{"compound": "Cs2AuAs", "space_group": "Cmcm, #63", "system": "biaxially strained by -0.75% in the (001) plane", "method": "r²SCAN", "longest distance from Au to its first shell of neighbours [Å]": 2.500, "strain normal to the (001) plane [%]": 0.821}
{"compound": "ZrAuCl6", "space_group": "P-1, #2", "system": "biaxially strained by -1% in the (010) plane", "method": "r2SCAN+D3(BJ)", "longest distance from Au to its first shell of neighbours [Å]": 2.439, "strain normal to the (010) plane [%]": 0.836}
{"compound": "AuGeAs2", "space_group": "C2/m, #12", "system": "biaxially strained by +1% in the (100) plane", "method": "r²SCAN", "longest distance from Au to its first shell of neighbours [Å]": 2.794, "strain normal to the (100) plane [%]": -0.281}
{"compound": "eta-AuSn4", "space_group": "Ccce", "system": "-1.6% uniaxial strain along [001]", "method": "r²SCAN", "longest distance from Au to its first shell of neighbours [Å]": 2.893, "mean transverse strain [%]": 0.561}
{"compound": "Na4AuIBrCl", "space_group": "P2/m, #10", "system": "uniaxial [001] strain of -1.6%", "method": "r²SCAN", "longest distance from Au to its first shell of neighbours [Å]": 3.030, "mean transverse strain [%]": 0.489}
{"compound": "B19 TiAu", "system": "biaxially strained by +1.5% in the (001) plane", "method": "r²SCAN", "longest distance from Au to its first shell of neighbours [Å]": 3.006, "strain normal to the (001) plane [%]": -1.336}
{"compound": "AuBr3", "space_group": "P-1, #2", "method": "HSE06+D3", "longest distance from Au to its first shell of neighbours [Å]": 2.486}
{"compound": "AuSn2", "space_group": "Pnnm, #58", "method": "r²SCAN", "longest distance from Au to its first shell of neighbours [Å]": 2.769}
{"compound": "Au2AgNiIn2", "space_group": "C2", "system": "+2% biaxial strain in the (010) plane", "method": "r²SCAN", "longest distance from Au to its first shell of neighbours [Å]": 3.106, "strain normal to the (010) plane [%]": -2.433}
{"compound": "InAuI2", "space_group": "C2/m, #12", "system": "uniaxial [100] strain of +0.5%", "method": "r²SCAN", "longest distance from Au to its first shell of neighbours [Å]": 2.936}